First-principles data

| compound | space group | case | theory | remark | result |
|---|---|---|---|---|---|
| VNbC2 | P-6m2 | neutral Nb vacancy, 36-atom cell, from the pure elements | r2SCAN meta-GGA | doubtful: it includes the strain energy of another functional's geometry | formation energy 3.93 eV |
| Mg2CdZnO4 | P3m1 | - | DFT (PBE) | - | computed direct band gap 1.017 eV |
| rutile HfO2 (001) surface | - | 6.4 Å film | HSE06@PBE | - | VBM depth below vacuum 7.71 eV |
| monoclinic Sn2GeSi2CN8 | No. 6 | - | PET-OMat-S+D3(BJ) (machine-learned potential) | - | atomic volume 11.8 A^3/atom |